Calculated properties

amorphous InGaZnO₄ (a-InGaZnO₄), O atom (bonded to 1 In and 2 Ga; 2.71 Å from the defect) at interstitial H (charge -1; as a hydroxyl; nearest metals Ga at 2.2 Å, Zn at 2.4 Å, Ga at 2.4 Å, In at 2.9 Å and Ga at 3.0 Å) | DFT (r2SCAN) (remark: not checked against measurements; a learned potential made the glass; metals trap two of the electrons, and in HSE06 such forms are almost never as stable as charge +1; includes a lasting rearrangement of the glass; without the cell's charged background, about 0.2 eV higher per unit of positive charge; with the core hole its sign may differ) | initial-state chemical shift of the O 1s binding energy from its mean in the defect-free film: 0.23 eV | ΔEB(O 1s, initial state) with respect to the same site in the defect-free cell: -0.02 eV